Calculated properties

compound & system & functional & remark & energy of two hydroxyls relative to the intact molecule [eV] \\
\hline
incorporated water (one molecule, as H2O or two hydroxyls) in low-density InGaZnO$_{4}$ glass (ρ = 4.75 g·cm⁻³) & at a site beside a void where it rests at charge 0 as two hydroxyls, with O bonded to Ga at 1.89 Å, Ga at 2.19 Å, and O bonded to Zn at 1.88 Å, In at 2.20 Å & DFT-r2SCAN & a learned potential made the glass; not checked against measurements, and a related check on crystals missed; one site in one model; includes a lasting rearrangement of the glass & -0.36 \\
extra H2O (molecular or dissociated to form two hydroxyls) in amorphous In$_{2}$O$_{3}$ & at a site beside a void where it rests at charge 0 as two hydroxyls, with O bonded to In at 2.20 Å, In at 2.23 Å, and O bonded to In at 2.20 Å, In at 2.35 Å, In at 2.42 Å & DFT-r2SCAN & a learned potential made the glass; not checked against measurements, and a related check on crystals missed; one site in one model & -0.69 \\